DFT results

With r2SCAN+rVV10, we obtain for a GaP(110)/CuInS2(110) stack a valence-band offset (GaP minus CuInS2) of -0.34 eV.

Calculations on monolayer GaS contacted by Y(10-10) with r2SCAN+rVV10 (remark: the sheet didn't stay whole) yield an unrelaxed interfacial cleavage energy of 7.910 J/m², an interlayer distance of 0.911 Å, a WF of the contact of 3.432 eV and a vacuum level change (sheet-covered minus bare surface) of 1.932 eV.

With r2SCAN with HSE06 band edges, we obtain for amorphous HfSiO4 covered by Co3Ga (remark: a learned potential made the glass; doubtful) an EF − Ev at the interface of 4.50 eV.

With r2SCAN+rVV10 with HSE06 band edges, we obtain for Pm-3m Ca3SnO(110) on F-43m GaP(110) a valence-band offset (Ca3SnO minus GaP) of 1.85 eV and a conduction-band offset (Ca3SnO minus GaP) of -0.12 eV.

Calculations on Pb(001) bonded to polar orthorhombic hafnia-structured HfO2(210) with r2SCAN+rVV10 (remark: this method failed a lab check: a work of adhesion's change between two substrates) yield a work of separation (WoS) of 0.66 J/m², an adhesion work (no more than twice the surface energy of the metal) of 0.66 J/m² and a Young contact angle θY of 66 °.

With r2SCAN with hybrid band edges, we obtain for amorphous Si3N4 on 4H-SiC (remark: a learned potential made the glass; this method failed a lab check: barrier for electrons) an electron injection barrier of 1.14 eV.

Calculations on Ge(110) with a Hf3Ge2 overlayer with r2SCAN with HSE06 band edges yield an Ec − EF at the interface of 0.40 eV and an EF − Ev at the interface of 0.25 eV.

Calculations on Au(001) bonded to PbF2(111) with r2SCAN+rVV10 (remark: this method failed a lab check: a work of adhesion's change between two substrates) yield a work of separation (WoS) of 0.60 J/m², an adhesion work (no more than twice the surface energy of the metal) of 0.60 J/m² and a Young contact angle θY of 125 °.